| Crystal | Case | Functional | Remark | Forward barrier E<sub>a</sub>,fwd, referenced to the adsorbed reactant [eV] | E<sub>a</sub>,app (from the gas-phase reactant) [eV] | E<sub>TS</sub>(covered) − E<sub>TS</sub>(clean), both relative to the gas phase [eV] |
|---|---|---|---|---|---|---|
| breakdown of Mo(C<sub>6</sub>H<sub>6</sub>)(CO)<sub>3</sub>* into Mo(C<sub>6</sub>H<sub>6</sub>)(CO)<sub>2</sub>* and CO* on an Mo(110) surface carrying a preadsorbed H layer of 11.4 atoms per nm² | surface cell area 1.75 nm² | optB88-vdW//rev-vdW-DF2 | the same calculation in rev-vdW-DF2 missed its lab check on clean surfaces' barriers; the barrier may be too high, as the path starts above the reactants' lowest state; only an estimate, as no saddle converged | 0.81 | -3.42 | 1.15 |